Task: estimate the PBEsol with a finer k-mesh on r2SCAN+rVV10 geometries result for a shorted capacitor of polar (Pca21) Hf0.5Zr0.5O2 (001) between Ta-ended TaN(111) electrodes (8 cation planes thick, ordered alloy, rock-salt TaN strained to fit the film, abrupt single-domain model, polarization counted from cubic fluorite, with 1/2 N added for each outermost cation at its top interface, polarized toward the top interface) (remark: not checked against measurements; an electrode reconstructed; the film became distorted at an interface; an electrode reconstructed in the reference capacitor; includes any change in the interface's reconstruction).
Answer: uncorrected N incorporation energy at the stoichiometric interface, referenced to N₂ at 0 K -3.05 eV per N added

Task: estimate the r2SCAN+rVV10 result for a shorted capacitor of polar (Pca21) Hf0.5Zr0.5O2 (001) between Si-ended CoSi2(001) electrodes (8 cation planes thick, ordered alloy, fluorite-type CoSi2 strained to fit the film, abrupt single-domain model, polarization counted from cubic fluorite, with 1/2 N added for each outermost cation at its top interface, polarized away from the top interface) (remark: not checked against measurements; the electrode is strained by up to 5.1%; includes any change in the interface's reconstruction).
Answer: uncorrected N incorporation energy at the stoichiometric interface, referenced to N₂ at 0 K -1.80 eV per N added